Calculated properties

With r2SCAN, we obtain for AlP (F-43m) at 6.25% Zn occupancy of the Al site (1.5×10²¹ Zn atoms per cm³) (periodic dopants in charge state q = 0, undoped lattice parameters from r2SCAN, w/o SOC) (remark: not checked against measurements) a dopant scattering potential for holes (rms matrix element times cell volume, between states 0.81 Å⁻¹ apart and 0.16 eV from the band edge) of 80 eV Å³.
With HSE06 on r²SCAN+rVV10 geometries, we obtain for 2H-MoS2 (P63/mmc) with C on 2.08% of the S sites (7.7×10²⁰ cm⁻³) (bulk layered crystal, periodic array of neutral dopants, at the undoped r2SCAN+rVV10 lattice, no spin-orbit coupling) (remark: not checked against measurements) a dopant scattering potential for holes (rms matrix element times cell volume, between states 0.66 Å⁻¹ apart and 0.62 eV from the band edge) of 120 eV Å³.